First-principles data

Q: What does DFT (r2SCAN) give for ordered W$_{0.5}$Mo$_{0.5}$B (I$\bar{4}$m2)?
A: The reflectivity (450 nm) is 55 %, the reflectivity (550 nm) is 65 %, the reflectivity (633 nm) is 62 % and the reflectivity (650 nm) is 62 %.

Task: estimate the DFT (r2SCAN) result for Pd8Sn (I4/mmm).
Answer: reflectivity (450 nm) 59 %, reflectivity (550 nm) 64 %, reflectivity (633 nm) 67 % and reflectivity (650 nm) 67 %